{"compound": "ordered In0.5Al0.5Sb", "space_group": "Pmm2", "method": "r2SCAN meta-GGA", "remark": "without LO-TO splitting", "highest zone-center phonon [cm-1]": 323}
{"compound": "Al2ScPd3", "space_group": "P4/mmm", "method": "BEEF-vdW", "volume [Å³/atom]": 15.9}
{"compound": "Al2In", "space_group": "Pmmn", "system": "on the lattice of Mg2In", "method": "AM05+SOC", "density of states within about 0.2 eV of the Fermi level [states/eV per atom]": 0.491}
{"compound": "Cd3AsBr3", "space_group": "Pm", "method": "HSE06 hybrid DFT", "theoretical band gap [eV]": 1.62}